Calculated properties

| formula | case | theory | remark | result |
|---|---|---|---|---|
| CsCl-type RuAl(110) / about 10 Å of melt-quenched TiN / CsCl-type RuAl(110) junction | small samples, N = 3, lowest-energy one taken, film stack named from the bottom layer upward, close-packed directions parallel | DFT (r2SCAN) | a learned potential made the glass | net Bader charge per unit area of the lower RuAl -3.2 e/nm²; TiN net Bader charge per unit interface area 1.6 e/nm²; net Bader charge per unit area of the upper RuAl 1.6 e/nm² |
| the CsCl-type RuAl(110) / about 10 Å of melt-quenched Ta2N / CsCl-type RuAl(110) junction | the lowest in energy of 3 small samples, listed from the bottom up, close-packed rows parallel | DFT (r2SCAN) | a learned potential made the glass; the film has at least partly crystallized | net Bader charge per unit area of the lower RuAl -3.7 e/nm²; Ta2N net Bader charge per unit interface area 5.4 e/nm²; net Bader charge per unit area of the upper RuAl -1.7 e/nm² |
| CsCl-type RuAl(110) / about 10 Å of melt-quenched TaN / CsCl-type RuAl(110) junction | small samples, N = 3, lowest-energy one taken, film stack named from the bottom layer upward, close-packed directions parallel | DFT (r2SCAN) | a learned potential made the glass | net Bader charge per unit area of the lower RuAl -3.4 e/nm²; TaN net Bader charge per unit interface area 5.6 e/nm²; net Bader charge per unit area of the upper RuAl -2.2 e/nm² |